AcCu [No. 62]; r2SCAN meta-GGA; magnetic moment per atom: 0.0 μB per atom
ZnTe containing 10^19.4 Li atoms/cm³, grown at 300 °C and anion richness 1 (0 = anion-poor, 1 = anion-rich); our DFT code (r2SCAN); decimal logarithm of the hole number density per cubic centimetre: 19.40; common logarithm of the compensating charge per cubic centimetre: 14.91; supersaturation (μ − μ_sat): 0.0144 eV
CaHBr (001) [No. 129]; r2SCAN+rVV10; ionization potential: 7.2 eV
Ca2PI [No. 166]; r2SCAN meta-GGA; enthalpy of formation: -1.6 eV/atom
MgPtGa [Pnma]; r2SCAN meta-GGA; enthalpy of formation: -0.8 eV/atom
Lu3InSe6 [No. 148]; r2SCAN+rVV10; density: 7.02 g/cm3; energy above the convex hull of competing phases: 44 meV atom⁻¹; cohesion energy: 4.96 eV/atom
strained InAs with ε = −1%; DFT (PBEsol); formation energy with respect to the binary compounds: 0.0 meV atom⁻¹
ordered Hg0.5Zn0.5O [No. 166]; r2SCAN+rVV10; density: 9.34 g/cm3; energy above the convex hull of competing phases: 49 meV atom⁻¹; cohesion energy: 3.04 eV/atom
brannerite-type CdV2O6; r2SCAN+rVV10; magnetic moment per atom: 0.0 μB per atom
NaNi2MnO6 [No. 5]; r2SCAN+U; volume: 12 Å3/atom
Mg2SiS4 [No. 227]; r2SCAN+rVV10; density: 2.61 g/cm3; energy above the convex hull of competing phases: 130 meV atom⁻¹; cohesion energy: 4.17 eV/atom
Cu3PS4 [No. 186]; the study of doping limits (r2SCAN, against HSE06's band edges); p-type pinning level E_pin − E_VBM: -1.20 eV; n-type doping limit below the CBM: 0.50 eV
Ce4H(NH2)3N4 [No. 1]; DFT (PBEsol); density: 5.74 g/cm3
BAs, doped with 10^18.75 cm⁻³ Be, grown at 900 °C with anion share 0.5; VASP (PBEsol with hybrid band edges) (remark: in holes, at the solubility limit); log₁₀(doping limit/cm⁻³): 19.22
Ba3BiO [No. 221]; r2SCAN+rVV10; density: 6.67 g/cm3; energy above the convex hull of competing phases: 25 meV atom⁻¹; cohesion energy: 4.17 eV/atom; total density of states (TDOS) at EF: 0.53 per eV per atom
Mg2Pt [No. 70]; r2SCAN meta-GGA; density: 7.22 g/cm3; energy above the convex hull of competing phases: 11 meV atom⁻¹; cohesion energy: 3.76 eV/atom; total density of states (TDOS) at EF: 0.32 per eV per atom
B2 CoAl [Pm-3m], (110) surface; RPBE; adsorption energy of atomic chlorine at the GGA-RPBE level: -1.15 eV; DFT-RPBE OH adsorption energy: -0.39 eV; RPBE ΔΔE_ads (Cl − OH): -0.76 eV
BaSi2O5 [No. 31], face: (0 1 0); PET-OMat, on slabs that it relaxed and DFT didn't; Wulff-averaged surface energy from slabs optimized solely with a machine-learned force field: 0.75 J m⁻²; fraction of the equilibrium crystal shape covered by its dominant {hkl} family, from slabs relaxed only with a machine-learning potential: 49 %; flatness of the Wulff construction from ML-relaxed slabs without DFT relaxation: 2.19; equilibrium crystal shape (ECS) elongation from MLIP-only slab relaxations: 1.03; sphericity of the equilibrium crystal shape (MLIP-only slab relaxation): 0.81; relative area of {010} on the equilibrium crystal shape (ECS), from slabs optimised with an ML interatomic potential alone: 49 %
2.1% tensile-strained H/Si5/H slab with a hole sheet density of 25×10¹² cm⁻²; VASP (PBE, rigid bands); Stark shift of the band gap: -53 meV
Tl2Si4O9 [P-3]; r2SCAN meta-GGA; density: 4.39 g/cm3; cohesion energy: 5.78 eV/atom
AuBO3 (11-22) [No. 194]; r2SCAN+rVV10; IE (semilocal DFT): 6.99 eV; electron affinity at the semilocal level: 6.19 eV
Tl3ErBr6 [No. 5]; r2SCAN+rVV10; density: 5.57 g/cm3; energy above the convex hull of competing phases: 39 meV atom⁻¹
Si: the Si(001) surface with 3 O and 3 H added, structure 6bb401; our DFT code (PBEsol); energy relative to the starting structure: -3.13 eV
1000 °C-grown Si with 10^19/cm³ Al doping; our DFT code (r2SCAN) (remark: in holes, at the solubility limit); log₁₀(doping limit/cm⁻³): 19.55